Simulation summary

crystal  symmetry  functional  remark  net moment [μB per atom]  measured
CsK2Na2Lu5O10  R-3m, no. 166  r2SCANh  -  0.00  -
Cs2NaBiCl6  P-3m1  r2SCAN+rVV10  -  0.00  -
YFe4Sb2  P42/mnm  r²SCAN  -  1.51  -
KAgFe2Te4  P2, no. 3  r²SCAN  -  0.00  -
Mg2NiMnO4  Cc, no. 9  r2SCAN+U  -  0.00  -
Ba2VO4  I4/mmm  HSE06  -  0.00  -
Ti5NiBi2  I4/mcm, no. 140  LDA  -  0.00  -
Al2CrS4  I-4, no. 82  r²SCAN  -  0.00  -
Na2CuFeO4  C2/m, no. 12  r2SCAN+U  -  0.00  -
sodium manganese trifluoride  Fdd2, no. 43  r2SCAN+U  -  1.00  -
Ni2Mn3O8  P-1, no. 2  PBE  -  0.38  -
YbNiC2  Amm2, no. 38  r²SCAN  -  0.09  -
LiGaMo2O8  P-1, no. 2  r²SCAN  -  0.00  -
Tl2SnS3  C2/m, no. 12  r²SCAN  -  0.00  -
UPtIn  P63/mmc, no. 194  PBE  -  0.88  UPtIn (Fe2P type, P-62m): saturation moment per atom 0.0833 μB (polycrystal, 4.2 K, spontaneous moment)
Co2Ir3Pd3  P-3m1, no. 164  r²SCAN  -  0.74  -
Ag8Ge  I4/mmm, no. 139  r2SCAN+rVV10  -  0.00  -
B2 AgCd  -  r²SCAN  -  0.00  -
YIrSbO  P4/nmm  r²SCAN  -  0.00  -
SeO2  Ibam  r2SCAN+rVV10  -  0.00  -
K2Li3AuO4  C2/m, no. 12  r²SCAN  -  0.00  -
EuHfO2(PO4)  Fmm2, no. 42  r²SCAN  the magnetic order is undecided  0.67  -
Ga2HfSe4  P3m1  r²SCAN  -  0.00  -
RbZnNiF6  Imma, no. 74  r2SCAN+U  -  0.00  -